Calculated properties

We ran r2SCAN+rVV10 on K2P3 [Fmmm] and found that its C11 is 34.3 GPa, its C12 is 17.9 GPa, its C13 is 10.3 GPa, its C22 is 43.3 GPa, its C23 is 11.7 GPa and its C33 is 35.2 GPa. We ran DFT-r2SCAN on ZrHf2Sb [Cmcm] and found that its CIELAB lightness L* is 78, its CIELAB red-green coordinate a* is 2, its colour coordinate b* is 5 and its chroma C* is 5. When Mo2Ta5 [C2/m] is calculated with DFT-r2SCAN, the ħω_p is 6.03 eV, the root-mean-square Fermi velocity is 5.49 ×10⁵ m/s, the ρ_0λ product is 7.81 ×10⁻¹⁶ Ω m², the lowest plasma frequency ω_p is 4.60 eV, the maximum plasma frequency is 7.32 eV and the ρλ product along the best axis is 5.16 ×10⁻¹⁶ Ω m². When Ra3PbS4 [Pmmm] is calculated with r2SCAN+rVV10, the formation energy relative to the convex hull is 32 meV atom⁻¹, the cohesive energy E_c is 4.41 eV/atom, the ρ_calc is 6.31 g cm⁻³ and the ΔH_f (incl. SOC) is -1.822 eV/atom.